C14H8Li2O4 (P21/c, #14) | r2SCAN+rVV10 | electron effective mass along the b axis: 1.4 m0 | electron effective mass along c: 5.2 m0
Sn2Sb2Se5 (P-3m1) | r2SCAN+rVV10 | conduction-band effective mass parallel to the ab plane: 0.17 m0 | electron effective mass along c: 0.80 m0
ordered MnI1.5Br0.5 (P3m1, #156) | r2SCAN+U+rVV10 | conduction-band effective mass parallel to the ab plane: 0.83 m0
ScNaCl4 (C2/c, #15) | r2SCAN+rVV10 | electron mass 6° off the c-axis: 2.2 m0 | electron effective mass along the b axis: 6.3 m0 | me* at 6° from the (100) plane normal: 7.5 m0
PtFeAcO6 (P312, #149) | r2SCAN+U | conduction-band effective mass parallel to the ab plane: 23 m0
AlInZnTe2Se2 (P1, #1) | r2SCAN+rVV10 | me* (10° from [1−11]): 0.22 m0 | electron effective mass at 8° from the a axis: 0.26 m0 | me* (19° from [011]): 0.37 m0
LaSCl (P4/nmm, #129) | r2SCAN+rVV10 | conduction-band effective mass parallel to the ab plane: 1.2 m0 | electron effective mass along c: 4.1 m0
Tl3SeI (P63/mmc, #194) | r2SCAN+rVV10 | conduction-band effective mass parallel to the ab plane: 0.20 m0 | electron effective mass along c: 0.30 m0
Ba2Cu2Cm2Ti2O11 (P4/mmm, #123) | r2SCAN meta-GGA | conduction-band effective mass parallel to the ab plane: 0.72 m0
TcBa2O4 (I4/mmm, #139) | r2SCAN meta-GGA | conduction-band effective mass parallel to the ab plane: 0.51 m0 | electron effective mass along c: 2.3 m0
AlRbSe2 (Fddd, #70) | r2SCAN+rVV10 | electron effective mass along the a axis: 0.26 m0 | electron effective mass along the b axis: 0.30 m0 | electron effective mass along c: 0.32 m0
Gd2Ge2O7 (P41212, #92) | r2SCAN meta-GGA | conduction-band effective mass parallel to the ab plane: 0.56 m0 | electron effective mass along c: 0.40 m0
y-Y2Si2O7 | r2SCAN meta-GGA | electron mass 18° off the ab-plane normal: 0.57 m0 | electron effective mass along the b axis: 0.66 m0 | electron effective mass at 18° from the a axis: 0.90 m0
MnRbI2Br (I4cm, #108) | r2SCAN+U+rVV10 | conduction-band effective mass parallel to the ab plane: 0.95 m0 | electron effective mass along c: 1.6 m0
PuCrRbO6 (P21, #4) | r2SCAN meta-GGA | electron effective mass along the b axis: 5.2 m0 | electron effective mass at 22° from the a axis: 19 m0 | me* (8° from [101]): 30 m0
V2Bi5O12 (C2, #5) | r2SCAN+U | electron effective mass along c: 5.3 m0 | electron effective mass along the b axis: 34 m0
Ta2LaCsO7 (P4/mmm, #123) | r2SCAN meta-GGA | conduction-band effective mass parallel to the ab plane: 0.38 m0
MgAg6S4 (P42/nmc, #137) | r2SCAN meta-GGA | conduction-band effective mass parallel to the ab plane: 0.28 m0 | electron effective mass along c: 0.27 m0
PbRb3Cl5 (Pnma, #62) | r2SCAN+rVV10 | electron effective mass along the b axis: 1.4 m0 | electron effective mass along c: 4.0 m0 | electron effective mass along the a axis: 9.6 m0
IrBr2Cl (C2/m, #12) | r2SCAN+rVV10 | me* (3° from [101]): 0.89 m0 | electron effective mass along the b axis: 2.3 m0 | me* (2° from [10−1]): 3.5 m0
TaTl2RbCl8 (P2/m, #10) | r2SCAN+rVV10 | me* (6° from [101]): 1.3 m0 | me* (7° from [10−1]): 2.3 m0 | electron effective mass along the b axis: 11 m0
PaSr2Li3Se6 (C2/m, #12) | r2SCAN+rVV10 | electron effective mass at 10° from the a axis: 35 m0 | electron effective mass along the b axis: 46 m0
Hg2Rb2Te2S (C2/m, #12) | r2SCAN+rVV10 | electron effective mass along the b axis: 0.16 m0 | me* at 4° from the (100) plane normal: 0.27 m0 | electron mass 4° off the c-axis: 2.8 m0
InPbNaF6 (P42nm, #102) | r2SCAN meta-GGA | conduction-band effective mass parallel to the ab plane: 1.1 m0 | electron effective mass along c: 4.2 m0
Cs2Au2ThSe4 (C2/m) | r2SCAN+rVV10 | electron effective mass along the b axis: 0.48 m0 | electron mass 19° off the c-axis: 0.50 m0 | me* at 19° from the (100) plane normal: 1.3 m0
VPbCa2Cl8 (P2/m, #10) | r2SCAN+U+rVV10 | electron mass 5° off the ab-plane normal: 1.9 m0 | electron effective mass along the b axis: 5.4 m0 | electron effective mass at 5° from the a axis: 14 m0
WNiCa2O6 (P21/c, #14) | r2SCAN+U | electron mass 8° off the ab-plane normal: 2.3 m0 | electron effective mass along the b axis: 3.0 m0 | electron effective mass at 8° from the a axis: 8.8 m0
PdSO4 (P42/m, #84) | r2SCAN meta-GGA | conduction-band effective mass parallel to the ab plane: 12 m0 | electron effective mass along c: 6.6 m0
Rb2AuBr2Cl2 (P-1) | r2SCAN+rVV10 | me* (12° from [011]): 4.0 m0 | me* (12° from [101]): 12 m0
Th2N2Se (P-3m1, #164) | r2SCAN meta-GGA | conduction-band effective mass parallel to the ab plane: 0.57 m0 | electron effective mass along c: 0.74 m0
NbNiO4 (P2/c, #13) | r2SCAN+U | me* (12° from [101]): 0.44 m0 | electron effective mass along the b axis: 0.87 m0 | me* (6° from [10−1]): 8.0 m0
Li6H4O (Cmcm) | r2SCAN meta-GGA | electron effective mass along c: 0.47 m0 | electron effective mass along the a axis: 0.70 m0 | electron effective mass along the b axis: 2.3 m0